Calculated properties

Formula; Case; Theory; Minimum Si-Sc internuclear distance [Å]; Minimum Si-Al internuclear distance [Å]; net atomic charge of the Si solute from Bader analysis [e]; Expansion normal to the boundary relative to the clean boundary [Å]
Si substituting for Al at the Σ3 (112)[1-10] symmetric tilt grain boundary in L12 Al3Sc; 0.61 solute atoms per nm²; r2SCAN; 2.68; 2.70; -2.04; -0.01